alpha-germanium, Cl_Ge
functional: r2SCAN meta-GGA
remark: this charge state isn't settled
distance from the Cl atom to its nearest neighbour, Ge (charge -2): 2.40 Å
displacement of the Cl atom from the lattice site (charge -2): 1.44 Å